{"formula": "Mo2K3Br9", "sg": "P63/m, hexagonal", "xc": "r2SCAN+U+rVV10", "formation energy [eV per atom]": -1.36}
{"formula": "RaAmP2O8", "sg": "C2/c, monoclinic", "xc": "DFT-r2SCAN", "formation energy [eV per atom]": -2.89}
{"formula": "Bi2Ni2Nd", "sg": "P4/nmm, tetragonal", "xc": "DFT-r2SCAN", "formation energy [eV per atom]": -0.36}
{"formula": "Ru3Sc3AsP2", "sg": "P-62m, hexagonal", "xc": "DFT-r2SCAN", "formation energy [eV per atom]": -1.18}
{"formula": "Sr2Ir3CuGa4", "sg": "P-4m2", "xc": "DFT-r2SCAN", "formation energy [eV per atom]": -0.55}
{"formula": "Na2CoAsO7C", "sg": "P21/m, monoclinic", "xc": "r2SCAN+U", "formation energy [eV per atom]": -1.65}
{"formula": "In2Ca5As6", "sg": "Pbam, orthorhombic", "xc": "r2SCAN+rVV10", "formation energy [eV per atom]": -1.12}
{"formula": "RuMo2Si", "sg": "Immm, orthorhombic", "xc": "DFT-r2SCAN", "formation energy [eV per atom]": -0.26}